{"formula": "wet-etch reaction in which H3PO4 in water breaks the Si-Si bond of silicon modeled as a Si(SiH3)F2-SiH3 cluster", "case": "associative pathway, 3 additional explicit waters, etchant concentration 1 mol/L", "xc": "ωB97M-V/SMD//B3LYP-D4", "remark": "this method missed its lab check", "ΔG(separated reactants → intermediate adduct) at 25 °C [kJ mol⁻¹]": 13.8}
{"formula": "wet-etch reaction in which HF in water breaks the Si-Si bond of silicon modeled as a SiH2(SiH3)-SiH3 cluster", "case": "A-type (associative) path, +1 explicit H2O, 1 M etchant", "xc": "ωB97M-V/C-PCM//B3LYP-D4", "remark": "this method missed its lab check; a structure keeps a stray imaginary mode", "ΔG(separated reactants → intermediate adduct) at 25 °C [kJ mol⁻¹]": 157.8}